At the DFT (LDA) level, PdNiGeSi (space group Pm, No. 6) shows a D(E) averaged from about 0.4 eV below to about 0.4 eV above EF of 0.292 states/eV per atom.
At the PBE+D3(BJ) level, ordered MgBr1.5I0.5 (space group P3m1, No. 156) (+1.5% uniaxial strain along [11-20]) shows a strain energy of 0.930 meV/atom and a uniaxial stress (+ tensile, − compressive) of 0.739 GPa.
At the DFT (r2SCAN) level, Mg2ZnO3 (space group P-3m1, No. 164) (-1.5% uniaxial strain along [0001]) (remark: without LO-TO splitting) shows a highest phonon wavenumber at q = 0 (without LO–TO splitting) of 640 1/cm.
According to GFN1-xTB (tight binding), Ga7BN8 (space group Pm, No. 6) has a Hill shear modulus of 61.13 GPa, an aggregate Young's modulus Y (VRH) of 155.6 GPa, a Poisson's ratio (Hill) of 0.272, an empirical Vickers hardness estimate of 9.231 GPa, a longitudinal sound speed in the polycrystalline material of 6.033 km/s and a polycrystalline transverse sound velocity of 3.374 km/s.
According to DFT (PBEsol), TaNbVN3 (space group P-6, No. 174) (remark: doubtful: the k-mesh, or the interpolation on it, may be too coarse) has a D(E) averaged from about 0.2 eV below to about 0.2 eV above EF of 0.223 states/eV per atom.
According to mBJ, Sc2GaAlO6 (space group Cm, No. 8) (remark: doubtful) has a CBM effective mass of 1.19 m₀.
According to revTPSS, Mg2AsBr (space group R3m) (at 2 GPa) has a cell volume per atom of 27.0 Å^3/atom.
According to DFT (r2SCAN), beta-CoGa (+1.6% uniaxial strain along [111], other dimensions held) has a D(E) averaged from about 0.2 eV below to about 0.2 eV above EF of 0.529 states/eV per atom, an average vF of 2.573 10⁵ m/s, a strain energy of 2.540 meV/atom and a uniaxial stress (+ tensile, − compressive) of 5.411 GPa.
At the rev-vdW-DF2 level, AlB2N3 (space group Cmcm, No. 63) (at 2 GPa) shows a cell parameter a of 2.670 angstrom, a lattice constant b of 14.36 angstrom, a cell length c of 6.232 angstrom, a ρ_calc of 2.520 g cm⁻³, an avg. NN distance rNN of 1.488 angstrom and a minimum distance from Al to its nearest neighbors of 1.719 angstrom.
According to DFT (r2SCAN), FeCoNi (space group P3m1, No. 156) (+1.5% uniaxial strain along [0001]) has a D(E) averaged from about 0.2 eV below to about 0.2 eV above EF of 0.946 states/eV per atom, an average vF of 3.175 10⁵ m/s, a spin polarisation near the Fermi level of -71.75 % and a largest atomic spin magnetic moment of 2.774 Bohr magnetons.
According to DFT (PBEsol), Li2ZrMoO4 (space group P-6m2) (+3% biaxial strain in the (0001) plane) has a cell volume per atom of 10.2 Å^3/atom.
According to DFT (PBEsol), Co3NiSi8 (space group C2/m, No. 12) has a minimum distance from Co to its nearest neighbors of 2.286 angstrom and a distance from cobalt to the furthest atom in its first coordination sphere of 2.314 angstrom.
At the DFT (r2SCAN) level, GaAl2PAs2 (space group P3m1) shows a cell volume per atom of 22.1 Å^3/atom.
At the DFT (PBEsol) level, Mg14CuFeO16 (space group P4/mmm, No. 123) (remark: doubtful) shows a spin polarisation near the Fermi level of -43.40 %.
At the DFT (PBEsol) level, SnGeO4 (space group Cmmm) (+1.5% shear strain between [100] and [001]) shows an avg. NN distance rNN of 1.928 angstrom, a minimum distance from O to its nearest neighbors of 1.884 angstrom and a distance from oxygen to the furthest atom in its first coordination sphere of 2.079 angstrom.
At the WC level, LaRu2BiO6 (space group R32) shows a net spin moment of 0.20 μ_B/atom.